{"formula": "In4GaAs3Sb2", "sg": "Imm2", "case": "+2.25% biaxial strain in the (010) plane", "xc": "PET-OMat-S (machine-learned potential)", "atomic volume [A^3/atom]": 25.9}
{"formula": "Mn2FeZnC", "sg": "P4/mmm", "xc": "vdW-DF2", "atomic volume [A^3/atom]": 12.0}
{"formula": "V3GeN", "sg": "Cmcm", "xc": "DFT (PBEsol)", "atomic volume [A^3/atom]": 11.6}
{"formula": "ordered Ge0.5Si0.5O2", "sg": "C2", "xc": "DFT (PBEsol)", "atomic volume [A^3/atom]": 15.6}